DFT results

AM05 predicts that the (001) surface plane of KAuS3 (C2/c) (13.8 Å film) (remark: doubtful: it includes the strain energy of another functional's geometry) has a surface energy of 0.08 J m⁻². PBEsol+D3(BJ) gives Se substituting for Sb in K4Cu2SbBi (Amm2) (1 in 4) (remark: doubtful) a total spin moment ms of the cell of 0.234 Bohr magnetons and a maximum atom-resolved spin moment of 0.016 Bohr magnetons. r2SCAN+D3(BJ)-ATM predicts that the (101) surface of TiAu2 (I4/mmm) (12.7 Å film) has a computed energy band gap of 0.00 eV. vdW-DF2 predicts that the (100) surface plane of Ni5O8 (C2/m) (13.5 Å film) (remark: not the ground state) has a total magnetic moment per atom of 0.29 μ_B/atom. r2SCAN gives Pd7SnP2 (Fmmm) a density of states within about 0.4 eV of the Fermi energy of 0.418 states/eV per atom. r2SCAN gives Sr_Ca in BaCaLa2Rh (P2/m) (1 in 6) an a of 5.639 Å, a unit-cell edge length b of 5.638 Å, a lattice parameter c of 6.126 Å, a mean dopant–neighbour distance over the 2 closest atoms of 3.169 Å and a change in cell volume per atom of 0.867 %. LDA gives a neutral Bi interstitial in Cu6BiO8 (Fm-3m) (30-atom cell, from the pure elements) (remark: doubtful: it includes the strain energy of another functional's geometry) a formation energy of 0.79 eV. PBEsol gives As_Ge (next to 1 Si and 3 Sn) in Sn7Ge2Si5 (R3m) (1 in 6) a ΔE_sub of 0.36 eV.